Computed values

According to HSE06, as a correction to r2SCAN+rVV10, a (010) slab of CuLiS3Si [Cc, no. 9] (remark: a learned potential puts a cut that couldn't be used 0.12 J/m² lower) has an ionisation energy by HSE06 of 6.00 eV and an electron affinity by HSE06 of 2.94 eV. According to r2SCAN, AgMo2O6 (silver molybdenum oxide) [Pm, no. 6] has a formation energy of -1.76 eV/atom. At the TDDFT on the F centre (PBE0, in an embedded cluster) level, barium oxide [P6_3/mmc, no. 194] shows a mean energy of the F centre's absorption band by TDDFT of 2.18 eV, a photon energy of the lowest part of the F centre's band by TDDFT of 1.92 eV and a splitting of the F centre's band by TDDFT of 0.77 eV. According to r2SCAN, a (20-21) slab of MAX-phase AlCHf2 has a surface energy of 2.09 J/m2. According to r2SCAN, AsBCsNbO6 [Pna2_1, no. 33] has a magnetic moment of 0.00 μB/atom. According to r2SCAN, Ti2Ta3Ni13Te2 [P-4m2] has a volume of 14.3 Å³/atom. At the r2SCAN level, ReCoNi2 intermetallic [Cmcm, no. 63] shows a largest atomic moment of 1.58 μB, a magnetisation of 0.00 T, a size of the spin polarisation at Fermi level of 0.00 % and a lead of parallel spins over the best other order of -48 meV per magnetic atom. At the r2SCAN level, SrLa2Pd3S4 (strontium lanthanum palladium sulfide) [I-42d, no. 122] shows a calculated band gap of 1.61 eV.